DFT results

According to TASK, zinc blende MgSe (shear strain of +3.6% between the [001] and [110] directions) has a calculated band gap of 4.95 eV. Experimentally, unstrained MgSe (zinc blende, F-43m) has a band gap of 4.05 eV (300 K).

At the DFT-PBEsol level, V3Cu2 [I4/mmm] (at 4 GPa) shows a calculated band gap of 0.00 eV.